Simulation summary

Crystal	Symmetry	Case	Theory	Result
intermetallic CrRu3	Imm2, No. 44	-	r2SCAN+rVV10	density of states within about 0.2 eV of the Fermi level 0.967 states/eV per atom; mean Fermi velocity 4.158 10⁵ m/s
nickel silicide (Ni3Si4)	R-3m, No. 166	(11-20) surface plane, d_slab = 9.0 Å	PBEsol	density of states within about 0.2 eV of the Fermi level 0.358 states/eV per atom
(100) intermetallic MoPt3 surface	I4/mmm, No. 139	d_slab = 5.8 Å	HSE06	density of states within about 0.2 eV of the Fermi level 0.472 states/eV per atom
ruthenium niobium oxide (RuNbO4)	I41md, No. 109	(110) surface plane, d_slab = 7.2 Å	PBEsol	density of states within about 0.2 eV of the Fermi level 0.456 states/eV per atom; spin polarisation near the Fermi level -0.62 %; largest spin moment on one atom 0.458 μB
Ti2Ru3Ga	P4/mmm	(101) surface, 11.5 Å film	r2SCAN+SOC	density of states within about 0.2 eV of the Fermi level 0.463 states/eV per atom
lithium uranium nitride (Li2UN2)	P-3m1, No. 164	-	PBEsol	density of states within about 0.2 eV of the Fermi level 0.756 states/eV per atom; spin polarisation near the Fermi level 44.28 %; largest spin moment on one atom 1.257 μB
strontium gold phosphide (SrAuP)	I-4m2, No. 119	-	r²SCAN	density of states within about 0.2 eV of the Fermi level 0.151 states/eV per atom
tantalum molybdenum sulfide (Ta2Mo3S10)	Cm, No. 8	free-standing 2D crystal, 2 ML	rev-vdW-DF2	density of states within about 0.2 eV of the Fermi level 0.322 states/eV per atom